Task: estimate the HISS result for CuFeBi [P4/nmm] (+1.6% uniaxial strain along [001]).
Answer: magnetization M 0.91 Bohr magnetons per atom

Task: estimate the GGA-PBEsol result for SrBaHfVO6 [F-43m].
Answer: magnetization M 0.10 Bohr magnetons per atom

Q: What does GGA-PBEsol give for MnCo$_5$Ga$_2$ [#139] ((110) in-plane biaxial strain of -1%)?
A: The magnetization M is 1.11 Bohr magnetons per atom.

Task: estimate the GGA-PBEsol result for VNiSi$_3$ [#65].
Answer: magnetization M 0.20 Bohr magnetons per atom

Q: What does GGA-PBEsol give for IrCo$_2$PtSi$_4$ [#47]?
A: The magnetization M is 0.13 Bohr magnetons per atom.

Task: estimate the BLYP result for CuFe$_3$PtNi [#6].
Answer: magnetization M 1.46 Bohr magnetons per atom

Task: estimate the r2SCAN meta-GGA result for Rb$_2$CoF$_4$ [#139] (uniaxially strained by -1% along [110]).
Answer: magnetization M 0.43 Bohr magnetons per atom

Q: What does r2SCAN meta-GGA give for CoPtAgCu [#25] (using the CoNiAgCu cell parameters)?
A: The magnetization M is 0.52 Bohr magnetons per atom.